Simulation summary

cyclo[CCCHCH(O)CHCH]* + O* → cyclo[CCCHCCH(O)CH]* + OH* on Ir(100) by rev-vdW-DF2 => C-H bond length in the transition state (breaking bond) 1.58 Å, H···O distance in the TS geometry (bond making) 1.12 Å, ν_imag of the transition state (magnitude, slab frozen) 661 1/cm, net QTAIM charge on the adsorbate in the transition state -1.53 e, zero-point energy correction to the forward activation energy -0.16 eV